At the MACE-MPA-0 (machine-learned potential) level, Hf2ZrTiN4 (space group C2/m, No. 12) (-1% uniaxial strain along [100]) shows a mean atomic volume of 11.3 Å^3/atom.